W impurity at the Sigma 3 (111) symmetric tilt boundary about [1-10] in bcc Mo, solute on the roomiest Mo site, 0.69 nm² of boundary per solute atom; r2SCAN (remark: this method missed its lab check); segregation energy relative to a substitutional site in bulk Mo (negative = favorable segregation): 0.12 eV